First-principles data

At the GGA-PBEsol level, the (010) PtPdSi2 surface in Pmn21, no. 31 (11.1 Å thick film) shows a surface energy of 1.79 J/m2.
According to rev-vdW-DF2, a 2D sheet of WMoS3Se in Cm, no. 8 (1-layer) (remark: doubtful) has a conduction band minimum below the vacuum level of 4.31 eV.
At the r2SCAN meta-GGA level, the (0001) α-quartz GeO2 surface in P3121, no. 152 (9.6 Å thick film) shows a valence band maximum below the vacuum level of 8.71 eV.
At the r2SCAN meta-GGA level, NaKCl2 in P4/mmm, no. 123 shows an a-axis length of 4.251 angstrom and a unit cell dimension c of 5.999 angstrom.